First-principles data

At the r²SCAN-D4//ωB97X-D3(BJ) level, the gas-phase dissociative ionization e⁻ + PO(OMe)2 → P(OMe)2 + O⁺ + 2 e⁻ (remark: not checked against measurements) shows a thermochemical threshold energy at 0 K of 19.27 eV.

At the PBE0-D3(BJ)//ωB97X-D3(BJ) level, the gas-phase DEA reaction MoOCl4 + e⁻ → MoOCl3 + Cl⁻ (remark: not checked against measurements) shows a thermochemical threshold energy at 0 K of -1.48 eV.

At the PBE0-D3(BJ)//ωB97X-D3(BJ) level, the gas-phase dissociative ionization e⁻ + Sn(SiMe3)Cl3 → Sn(SiMe3)Cl2⁺ + Cl + 2 e⁻ (remark: not checked against measurements) shows a thermochemical threshold energy at 0 K of 10.64 eV.

At the r²SCAN-D4//ωB97X-D3(BJ) level, the gas-phase dissociative ionization e⁻ + HfCp(OH)2 → Hf(OH)2⁺ + Cp + 2 e⁻ (remark: not checked against measurements) shows a thermochemical threshold energy at 0 K of 10.68 eV.